Relaxed structures from a DFT study of Zn on Si's site at the 30° Shockley partial in Si (Fd-3m)

They can include metastable forms and reference structures, such as a clean host or a free molecule. Learned potentials proposed many of the starting structures, and made any amorphous part.

The defect in the dipole's cell (Si575Zn, charge +2), relaxed in r2SCAN:
576
Lattice="20.5541 -18.8822 0.9265 19.5229 18.8822 -0.7957 0 0 15.3992" pbc="T T T"
Si 11.989 9.034 -0.328
Si 27.567 9.819 -0.262
Si 16.496 5.893 -0.158
Si 25.385 6.665 -0.171
Si 25.361 9.017 -0.186
Si 14.226 9.82 -0.214
Si 14.246 12.193 -0.203
Si 16.549 3.535 -0.088
Si 23.231 3.526 -0.067
Si 23.173 5.881 -0.126
Si 18.722 6.668 -0.128
Si 18.701 9.027 -0.148
Si 20.925 9.805 -0.142
Si 20.933 12.164 -0.115
Si 23.153 12.947 -0.141
Si 16.49 12.963 -0.131
Si 16.546 15.325 -0.058
Si 23.191 15.306 -0.072
Si 21.02 2.741 -0.047
Si 18.792 16.107 -0.03
Si 12.379 -0.409 0.139
Si 18.915 -0.396 0.081
Si 14.55 0.392 0.067
Si 21.123 0.385 0.063
Si 12.42 -2.776 0.265
Si 25.76 -2.754 0.25
Si 10.285 -6.034 0.435
Si 10.281 -3.724 0.434
Si 30.277 -3.491 0.413
Si 30.293 -5.869 0.488
Si 8.046 -6.729 0.553
Si 5.874 -2.772 0.663
Si 32.498 -2.707 0.686
Si 5.954 -0.391 0.841
Si 3.788 0.41 0.936
Si 39.549 -0.408 1.07
Si 37.36 0.405 1.112
Si 4.067 2.764 1.164
Si 6.334 3.529 1.24
Zn 32.832 -0.408 1.275
Si 6.38 5.895 1.319
Si 33.132 3.595 1.445
Si 33.137 5.937 1.491
Si 8.628 6.649 1.515
Si 28.707 6.706 1.618
Si 28.689 9.047 1.635
Si 10.873 9.846 1.57
Si 9.187 -0.622 1.711
Si 10.951 2.697 1.676
Si 30.948 2.789 1.69
Si 13.134 5.884 1.674
Si 26.508 5.888 1.742
Si 15.35 9.038 1.723
Si 24.251 9.796 1.746
Si 13.174 3.52 1.758
Si 26.558 3.532 1.799
Si 19.84 5.882 1.805
Si 15.364 6.674 1.751
Si 22.059 6.661 1.798
Si 22.034 9.016 1.781
Si 17.583 9.814 1.772
Si 24.251 12.147 1.768
Si 17.597 12.176 1.796
Si 19.828 12.954 1.816
Si 24.488 0.384 1.946
Si 17.679 2.746 1.859
Si 24.356 2.74 1.857
Si 19.898 3.525 1.867
Si 19.881 15.313 1.89
Si 22.107 16.106 1.873
Si 15.596 -0.397 2.04
Si 22.278 -0.401 1.979
Si 28.861 -0.389 1.979
Si 11.246 0.371 2.036
Si 17.803 0.393 2.002
Si 17.972 -16.11 2.099
Si 20.195 -15.318 2.08
Si 20.177 -3.535 2.112
Si 15.724 -2.752 2.127
Si 22.397 -2.757 2.117
Si 20.245 -12.959 2.158
Si 15.824 -12.158 2.21
Si 22.473 -12.18 2.17
Si 15.821 -9.808 2.234
Si 22.488 -9.819 2.2
Si 18.038 -9.026 2.196
Si 24.719 -9.045 2.243
Si 18.014 -6.672 2.181
Si 24.705 -6.682 2.221
Si 13.569 -5.904 2.244
Si 20.233 -5.891 2.17
Si 13.525 -3.551 2.192
Si 26.897 -3.537 2.216
Si 26.936 -5.9 2.296
Si 9.168 -2.882 2.325
Si 29.119 -2.722 2.29
Si 29.2 -9.851 2.397
Si 11.387 -9.067 2.352
Si 11.373 -6.728 2.371
Si 31.438 -6.651 2.446
Si 6.939 -5.958 2.494
Si 6.96 -3.618 2.54
Si 30.93 0.538 2.458
Si 33.673 -5.853 2.616
Si 33.698 -3.457 2.657
Si 7.257 0.368 2.69
Si 35.976 -2.741 2.782
Si 2.718 -0.408 2.853
Si 0.528 0.401 2.907
Si 36.2 -0.382 2.996
Si 7.481 2.707 3.149
Si 34.055 0.536 3.179
Si 34.217 2.854 3.371
Si 32.031 6.713 3.434
Si 9.75 3.436 3.533
Si 9.754 5.827 3.473
Si 29.796 6.003 3.55
Si 11.989 9.036 3.521
Si 29.81 3.686 3.559
Si 11.988 6.654 3.571
Si 14.22 9.837 3.627
Si 27.582 9.805 3.584
Si 14.233 12.217 3.636
Si 14.317 2.739 3.724
Si 27.662 2.755 3.727
Si 16.491 5.888 3.691
Si 23.183 5.88 3.721
Si 18.718 6.667 3.721
Si 25.395 6.668 3.673
Si 18.701 9.026 3.699
Si 25.367 9.02 3.661
Si 20.926 9.806 3.706
Si 20.939 12.166 3.73
Si 23.162 12.949 3.706
Si 16.479 12.972 3.715
Si 21.028 2.742 3.801
Si 16.543 3.529 3.763
Si 23.239 3.523 3.779
Si 16.525 15.335 3.785
Si 23.214 15.308 3.771
Si 18.771 16.111 3.82
Si 18.956 -0.394 3.918
Si 25.526 -0.406 3.921
Si 14.44 0.389 3.947
Si 21.164 0.387 3.9
Si 27.704 0.387 3.865
Si 21.28 -16.114 4
Si 23.52 -15.322 4.02
Si 19.056 -2.75 4.026
Si 12.227 -0.426 4.044
Si 16.909 -15.282 4.05
Si 23.58 -12.961 4.099
Si 16.929 -12.935 4.121
Si 19.147 -12.16 4.09
Si 19.15 -9.806 4.119
Si 21.373 -9.031 4.121
Si 21.351 -6.674 4.105
Si 16.902 -5.891 4.107
Si 23.576 -5.901 4.131
Si 16.847 -3.538 4.052
Si 23.523 -3.543 4.065
Si 12.414 -2.772 4.121
Si 25.744 -2.755 4.105
Si 25.821 -12.188 4.161
Si 12.507 -9.836 4.25
Si 25.846 -9.819 4.182
Si 14.713 -9.029 4.169
Si 14.69 -6.679 4.158
Si 28.092 -6.659 4.246
Si 28.085 -9.039 4.295
Si 10.243 -5.916 4.291
Si 30.328 -5.833 4.34
Si 10.223 -3.555 4.296
Si 30.34 -3.443 4.275
Si 8.044 -6.729 4.403
Si 5.917 -2.793 4.504
Si 32.621 -2.695 4.621
Si 6.135 -0.43 4.627
Si 3.926 0.391 4.737
Si 39.466 -0.402 4.932
Si 30.912 0.624 4.862
Si 37.261 0.411 4.993
Si 4.088 2.755 5.003
Si 32.983 -0.372 5.061
Si 6.349 3.52 5.073
Si 6.389 5.889 5.159
Si 33.126 3.654 5.304
Si 30.928 2.889 5.427
Si 33.136 5.98 5.354
Si 8.633 6.647 5.36
Si 10.873 9.846 5.42
Si 10.924 2.682 5.541
Si 13.126 5.873 5.525
Si 28.702 6.71 5.512
Si 28.688 9.05 5.505
Si 13.159 3.505 5.612
Si 26.549 3.54 5.648
Si 26.502 5.894 5.598
Si 15.357 6.671 5.596
Si 22.061 6.66 5.643
Si 15.347 9.038 5.563
Si 22.034 9.015 5.628
Si 17.582 9.812 5.616
Si 24.251 9.793 5.594
Si 24.247 12.144 5.621
Si 17.598 12.174 5.635
Si 28.956 -0.367 5.745
Si 17.684 2.747 5.705
Si 24.348 2.742 5.715
Si 19.901 3.526 5.713
Si 19.843 5.883 5.651
Si 19.831 12.954 5.658
Si 19.886 15.313 5.726
Si 22.115 16.106 5.709
Si 15.631 -0.398 5.845
Si 17.829 0.394 5.823
Si 24.447 0.386 5.841
Si 20.183 -15.318 5.936
Si 22.247 -0.402 5.858
Si 17.954 -16.11 5.965
Si 20.238 -12.959 6.01
Si 22.468 -12.176 6.023
Si 18.04 -9.022 6.049
Si 18.013 -6.668 6.036
Si 20.231 -5.891 6.024
Si 13.531 -3.555 6.04
Si 20.173 -3.534 5.965
Si 15.729 -2.752 5.969
Si 22.391 -2.757 5.971
Si 11.093 0.351 5.984
Si 15.83 -12.145 6.062
Si 15.824 -9.798 6.088
Si 22.488 -9.814 6.05
Si 24.722 -9.037 6.095
Si 24.714 -6.673 6.07
Si 13.574 -5.907 6.086
Si 26.948 -5.885 6.143
Si 26.915 -3.518 6.062
Si 29.151 -2.7 6.134
Si 29.202 -9.852 6.245
Si 11.387 -9.069 6.179
Si 11.376 -6.731 6.173
Si 31.442 -6.653 6.304
Si 6.934 -5.962 6.348
Si 9.143 -2.874 6.301
Si 6.943 -3.624 6.419
Si 33.684 -5.884 6.494
Si 33.72 -3.513 6.566
Si 2.77 -0.405 6.641
Si 7.096 0.395 6.639
Si 35.986 -2.758 6.656
Si 0.57 0.4 6.705
Si 36.159 -0.397 6.924
Si 9.146 -0.621 6.952
Si 7.452 2.724 7.018
Si 33.959 0.427 7.07
Si 34.163 2.787 7.194
Si 9.747 5.831 7.326
Si 32.025 6.732 7.298
Si 9.734 3.443 7.389
Si 29.848 3.56 7.421
Si 29.826 5.917 7.409
Si 11.984 6.652 7.421
Si 11.99 9.031 7.369
Si 27.568 9.818 7.435
Si 16.496 5.893 7.537
Si 25.385 6.666 7.527
Si 18.701 9.028 7.546
Si 25.361 9.017 7.513
Si 14.228 9.815 7.48
Si 14.253 12.183 7.491
Si 14.331 2.739 7.57
Si 27.66 2.765 7.574
Si 16.55 3.536 7.609
Si 23.23 3.527 7.631
Si 23.173 5.882 7.573
Si 18.723 6.669 7.568
Si 20.926 9.805 7.555
Si 20.933 12.164 7.579
Si 23.153 12.946 7.556
Si 16.495 12.954 7.564
Si 16.555 15.313 7.637
Si 23.19 15.305 7.623
Si 25.626 -0.398 7.747
Si 27.834 0.417 7.672
Si 21.019 2.742 7.653
Si 18.797 16.105 7.666
Si 21.291 -16.117 7.842
Si 12.379 -0.409 7.839
Si 18.914 -0.395 7.781
Si 14.552 0.392 7.766
Si 21.121 0.386 7.764
Si 16.863 -15.311 7.908
Si 23.53 -15.326 7.858
Si 23.584 -12.965 7.942
Si 19.134 -12.173 7.943
Si 16.837 -3.534 7.904
Si 23.531 -3.537 7.912
Si 19.047 -2.75 7.878
Si 16.911 -12.954 7.974
Si 25.826 -12.196 8.004
Si 19.147 -9.814 7.97
Si 25.847 -9.825 8.029
Si 14.707 -9.029 8.023
Si 21.371 -9.034 7.972
Si 14.68 -6.679 8.012
Si 21.355 -6.674 7.954
Si 16.892 -5.889 7.959
Si 23.581 -5.897 7.979
Si 12.421 -2.777 7.964
Si 25.758 -2.751 7.951
Si 12.49 -9.808 8.108
Si 28.084 -9.043 8.144
Si 28.087 -6.662 8.097
Si 10.286 -6.036 8.136
Si 10.281 -3.727 8.134
Si 30.326 -3.448 8.137
Si 30.322 -5.838 8.194
Si 8.046 -6.73 8.252
Si 5.874 -2.775 8.36
Si 32.597 -2.714 8.502
Si 5.955 -0.393 8.532
Si 3.79 0.409 8.624
Si 39.558 -0.411 8.757
Si 37.37 0.398 8.807
Si 4.068 2.763 8.861
Si 6.334 3.528 8.937
Si 32.825 -0.382 8.992
Si 6.38 5.894 9.017
Si 33.12 3.608 9.16
Si 33.135 5.947 9.197
Si 8.628 6.647 9.213
Si 28.699 6.72 9.329
Si 28.685 9.058 9.341
Si 10.874 9.839 9.268
Si 9.185 -0.624 9.409
Si 10.95 2.695 9.375
Si 30.913 2.868 9.38
Si 13.135 5.881 9.372
Si 26.504 5.895 9.446
Si 15.365 6.669 9.448
Si 15.354 9.03 9.418
Si 24.251 9.796 9.446
Si 13.173 3.518 9.457
Si 26.551 3.541 9.503
Si 19.84 5.884 9.505
Si 22.059 6.662 9.498
Si 22.034 9.017 9.48
Si 17.585 9.808 9.469
Si 24.249 12.148 9.467
Si 17.603 12.168 9.493
Si 19.832 12.949 9.513
Si 17.679 2.748 9.559
Si 24.35 2.743 9.559
Si 19.898 3.527 9.567
Si 19.885 15.308 9.587
Si 22.11 16.103 9.57
Si 15.596 -0.396 9.741
Si 22.27 -0.401 9.683
Si 28.836 -0.38 9.666
Si 11.244 0.37 9.735
Si 17.803 0.394 9.703
Si 24.476 0.387 9.653
Si 17.969 -16.117 9.801
Si 20.192 -15.321 9.779
Si 20.175 -3.535 9.811
Si 15.724 -2.751 9.828
Si 22.393 -2.756 9.815
Si 20.243 -12.962 9.857
Si 15.823 -12.156 9.915
Si 22.472 -12.181 9.869
Si 15.821 -9.807 9.937
Si 22.488 -9.819 9.899
Si 18.038 -9.026 9.897
Si 24.72 -9.043 9.943
Si 18.014 -6.672 9.882
Si 24.708 -6.68 9.919
Si 13.569 -5.903 9.945
Si 20.232 -5.892 9.87
Si 13.524 -3.55 9.893
Si 26.9 -3.53 9.914
Si 26.939 -5.894 9.995
Si 9.166 -2.883 10.024
Si 29.125 -2.71 9.995
Si 30.902 0.606 9.987
Si 29.201 -9.853 10.095
Si 11.386 -9.063 10.062
Si 11.372 -6.725 10.076
Si 31.448 -6.662 10.149
Si 6.939 -5.961 10.194
Si 6.958 -3.62 10.239
Si 33.697 -5.907 10.336
Si 33.745 -3.543 10.404
Si 7.253 0.365 10.387
Si 36.013 -2.778 10.495
Si 2.733 -0.41 10.543
Si 0.548 0.397 10.593
Si 36.3 -0.426 10.719
Si 34.135 0.371 10.837
Si 7.479 2.705 10.847
Si 34.206 2.75 11.029
Si 32.034 6.705 11.146
Si 9.748 3.432 11.232
Si 9.753 5.823 11.171
Si 11.99 9.028 11.221
Si 29.802 3.706 11.272
Si 29.792 6.016 11.261
Si 11.987 6.648 11.271
Si 14.228 9.808 11.332
Si 27.58 9.807 11.293
Si 14.25 12.175 11.346
Si 14.316 2.739 11.424
Si 27.659 2.763 11.429
Si 16.491 5.889 11.392
Si 23.181 5.881 11.424
Si 18.718 6.667 11.422
Si 25.393 6.671 11.378
Si 18.701 9.026 11.4
Si 25.365 9.023 11.364
Si 20.926 9.806 11.407
Si 20.939 12.166 11.431
Si 16.491 12.948 11.419
Si 23.162 12.948 11.406
Si 21.027 2.743 11.502
Si 16.542 3.529 11.464
Si 23.239 3.525 11.483
Si 16.545 15.306 11.499
Si 23.213 15.309 11.472
Si 18.785 16.101 11.523
Si 18.956 -0.393 11.621
Si 25.531 -0.402 11.622
Si 14.438 0.389 11.647
Si 21.163 0.388 11.605
Si 27.708 0.396 11.563
Si 21.282 -16.117 11.697
Si 16.886 -15.319 11.75
Si 23.521 -15.324 11.718
Si 19.055 -2.749 11.727
Si 12.225 -0.425 11.744
Si 16.919 -12.961 11.82
Si 23.58 -12.963 11.798
Si 19.138 -12.175 11.79
Si 19.145 -9.816 11.819
Si 21.369 -9.037 11.82
Si 21.348 -6.678 11.803
Si 16.901 -5.892 11.807
Si 23.574 -5.902 11.828
Si 16.846 -3.538 11.752
Si 23.519 -3.544 11.761
Si 12.412 -2.772 11.822
Si 25.738 -2.753 11.8
Si 25.821 -12.191 11.859
Si 25.845 -9.822 11.88
Si 14.713 -9.03 11.871
Si 14.69 -6.679 11.859
Si 28.09 -6.664 11.943
Si 12.509 -9.841 11.957
Si 28.084 -9.044 11.993
Si 10.241 -5.913 11.994
Si 30.327 -5.845 12.036
Si 10.221 -3.552 11.998
Si 30.341 -3.458 11.974
Si 8.042 -6.727 12.107
Si 5.916 -2.793 12.204
Si 32.628 -2.737 12.317
Si 6.134 -0.43 12.328
Si 3.925 0.389 12.438
Si 30.963 0.588 12.449
Si 39.527 -0.415 12.631
Si 33.026 -0.421 12.75
Si 37.348 0.396 12.68
Si 4.087 2.754 12.702
Si 6.348 3.517 12.772
Si 6.387 5.886 12.858
Si 33.149 3.58 12.987
Si 33.149 5.927 13.047
Si 30.943 2.843 13.102
Si 8.632 6.643 13.058
Si 10.872 9.838 13.118
Si 10.922 2.683 13.241
Si 13.125 5.872 13.227
Si 28.706 6.704 13.227
Si 28.69 9.046 13.213
Si 13.158 3.504 13.312
Si 26.503 5.894 13.302
Si 15.358 6.665 13.302
Si 22.06 6.661 13.345
Si 15.349 9.03 13.273
Si 22.033 9.016 13.329
Si 17.583 9.807 13.322
Si 24.249 9.794 13.297
Si 24.245 12.145 13.323
Si 17.602 12.169 13.346
Si 29.001 -0.37 13.412
Si 17.683 2.748 13.406
Si 24.352 2.741 13.418
Si 19.9 3.527 13.415
Si 26.553 3.54 13.354
Si 19.842 5.884 13.353
Si 19.833 12.951 13.363
Si 19.89 15.31 13.434
Si 22.118 16.106 13.413
Si 15.63 -0.398 13.546
Si 17.827 0.394 13.525
Si 24.458 0.385 13.546
Si 20.188 -15.319 13.634
Si 22.255 -0.402 13.56
Si 17.965 -16.118 13.658
Si 20.24 -12.961 13.709
Si 22.469 -12.177 13.722
Si 22.487 -9.816 13.749
Si 18.039 -9.028 13.748
Si 18.012 -6.673 13.735
Si 20.23 -5.893 13.723
Si 13.53 -3.554 13.74
Si 20.173 -3.536 13.664
Si 15.728 -2.752 13.669
Si 22.391 -2.758 13.67
Si 11.09 0.352 13.685
Si 15.829 -12.16 13.759
Si 15.823 -9.809 13.786
Si 24.72 -9.041 13.793
Si 24.71 -6.676 13.767
Si 13.573 -5.907 13.786
Si 26.942 -5.891 13.838
Si 26.903 -3.522 13.752
Si 29.135 -2.711 13.817
Si 29.199 -9.857 13.943
Si 11.387 -9.07 13.881
Si 11.376 -6.732 13.874
Si 31.437 -6.662 14.001
Si 9.141 -2.872 14.001
Si 6.932 -5.96 14.051
Si 6.941 -3.621 14.121
Si 33.686 -5.911 14.184
Si 33.716 -3.547 14.261
Si 35.986 -2.771 14.348
Si 7.092 0.396 14.343
Si 2.778 -0.406 14.352
Si 0.582 0.396 14.418
Si 36.235 -0.41 14.579
Si 9.143 -0.619 14.655
Si 7.451 2.725 14.719
Si 34.053 0.344 14.759
Si 34.184 2.73 14.897
Si 9.746 5.832 15.026
Si 32.034 6.708 14.983
Si 9.734 3.444 15.089
Si 29.879 3.504 15.122
Si 29.843 5.876 15.109
Si 11.983 6.653 15.123
Si 14.33 2.74 15.27
Si 27.674 2.753 15.273
Si 25.658 -0.401 15.445
Si 27.882 0.409 15.363
Si 21.292 -16.117 15.542
Si 16.867 -15.322 15.601
Si 23.53 -15.329 15.559
Si 23.583 -12.968 15.642
Si 19.136 -12.176 15.642
Si 16.838 -3.536 15.603
Si 23.532 -3.537 15.611
Si 19.048 -2.751 15.578
Si 16.914 -12.963 15.672
Si 25.823 -12.202 15.704
Si 19.147 -9.817 15.669
Si 25.839 -9.834 15.728
Si 14.707 -9.034 15.719
Si 21.371 -9.035 15.671
Si 14.68 -6.683 15.71
Si 21.354 -6.675 15.653
Si 16.892 -5.891 15.658
Si 23.582 -5.898 15.678
Si 12.494 -9.825 15.801
Si 28.075 -9.058 15.842
Si 28.067 -6.683 15.793
